Simulation summary

Formula, System, Theory, ΔE_mix vs. isostructural 2D WMo₂S₃Se₃ and 2D WRe₂S₃Se₃ [meV/atom]
MoReWS₃Se₃, nanosheet, MACE-MPA-0 (machine-learned potential), 6.277